Within r²SCAN, Y2Ru3Ga5 (Ibam) is found to have an average Y Bader charge of 1.71 e, an average Ru Bader charge of -0.99 e and an average Ga Bader charge of -0.09 e. Within r²SCAN, CaAu8In3 (R3m) is found to have an average Ca Bader charge of 1.48 e, an average Au Bader charge of -0.38 e and an average In Bader charge of 0.53 e. Mg2AgSn2 (Cmmm, No. 65) was studied in r²SCAN, where its average Mg Bader charge equals 1.52 e, its average Ag Bader charge equals -1.81 e and its average Sn Bader charge equals -0.61 e. Within r²SCAN, YSc5N6 (C2/m, No. 12) is found to have an average Y Bader charge of 1.95 e, an average Sc Bader charge of 1.88 e and an average N Bader charge of -1.90 e. C5H4ClN3O2 (Pnma) was studied in r2SCAN+rVV10, where its average C Bader charge equals 0.46 e, its average H Bader charge equals 0.31 e, its average O Bader charge equals -0.52 e, its average N Bader charge equals -0.76 e and its average Cl Bader charge equals -0.21 e. Mg3Ga2 (R-3c, No. 167) was studied in r²SCAN, where its average Mg Bader charge equals 1.45 e and its average Ga Bader charge equals -2.17 e. Na2AcInS4 (Imma, No. 74) was studied in r²SCAN, where its average Na Bader charge equals 0.86 e, its average In Bader charge equals 1.42 e, its average Ac Bader charge equals 2.06 e and its average S Bader charge equals -1.30 e. Within r²SCAN, Sc3Nb (I4/mmm, No. 139) is found to have an average Sc Bader charge of 1.05 e and an average Nb Bader charge of -3.14 e. Within r²SCAN, La8RuAg2 (C2/m, No. 12) is found to have an average La Bader charge of 0.67 e, an average Ru Bader charge of -2.00 e and an average Ag Bader charge of -1.67 e. Yb5Ag3 (I4/mcm, No. 140) was studied in r²SCAN, where its average Yb Bader charge equals 1.04 e and its average Ag Bader charge equals -1.73 e. SrLaCuTe2Se (Cmcm, No. 63) was studied in r2SCAN+rVV10, where its average Sr Bader charge equals 1.51 e, its average La Bader charge equals 1.73 e, its average Cu Bader charge equals 0.20 e, its average Te Bader charge equals -1.11 e and its average Se Bader charge equals -1.21 e. Within r2SCAN+rVV10, BaAgScSe3 (Pnma, No. 62) is found to have an average Ag Bader charge of 0.16 e, an average Ba Bader charge of 1.44 e, an average Sc Bader charge of 1.81 e and an average Se Bader charge of -1.14 e. Within r²SCAN, Tl3Mn2PaS6 (C2/m, No. 12) is found to have an average Tl Bader charge of 0.60 e, an average Mn Bader charge of 1.29 e, an average Pa Bader charge of 2.33 e and an average S Bader charge of -1.12 e. Within r²SCAN, MgAg4Zn2 (I4/mmm, No. 139) is found to have an average Mg Bader charge of 1.55 e, an average Ag Bader charge of -0.50 e and an average Zn Bader charge of 0.22 e. Within r²SCAN, Ca5LaMg4 (P4/mmm, No. 123) is found to have an average Ca Bader charge of 1.16 e, an average La Bader charge of -0.68 e and an average Mg Bader charge of -1.28 e. Within r²SCAN, B1 scandium monoselenide is found to have an average Sc Bader charge of 1.58 e and an average Se Bader charge of -1.58 e. C13H10ClNO2 (P-1, No. 2) was studied in r2SCAN+rVV10, where its average C Bader charge equals 0.19 e, its average H Bader charge equals 0.17 e, its average O Bader charge equals -1.25 e, its average N Bader charge equals -1.34 e and its average Cl Bader charge equals -0.26 e. Y2Rh4Sn3 (Cmce, No. 64) was studied in r²SCAN, where its average Y Bader charge equals 1.72 e, its average Rh Bader charge equals -1.04 e and its average Sn Bader charge equals 0.23 e. Within r2SCAN+rVV10, Na3NpSn2Te6 (C2/m, No. 12) is found to have an average Na Bader charge of 0.85 e, an average Np Bader charge of 1.69 e, an average Sn Bader charge of 0.79 e and an average Te Bader charge of -0.97 e. Ti5Ga3Al (P6_3/mcm, No. 193) was studied in r²SCAN, where its average Ti Bader charge equals 0.97 e, its average Ga Bader charge equals -1.45 e and its average Al Bader charge equals -0.50 e. Within r²SCAN, YHf5 (P-62m, No. 189) is found to have an average Y Bader charge of 1.18 e and an average Hf Bader charge of -0.22 e. KCo(SO4)2 (P-1) was studied in r2SCAN+U, where its average K Bader charge equals 0.91 e, its average Co Bader charge equals 1.89 e, its average S Bader charge equals 4.10 e and its average O Bader charge equals -1.37 e. Within r2SCAN+U+rVV10, RbBaFe2Cl8 (C2/m, No. 12) is found to have an average Rb Bader charge of 0.89 e, an average Ba Bader charge of 1.66 e, an average Fe Bader charge of 1.49 e and an average Cl Bader charge of -0.69 e. Within r²SCAN, CaEu2Al2Ge4 (C2/m, No. 12) is found to have an average Ca Bader charge of 1.41 e, an average Eu Bader charge of 1.23 e, an average Al Bader charge of 1.53 e and an average Ge Bader charge of -1.73 e.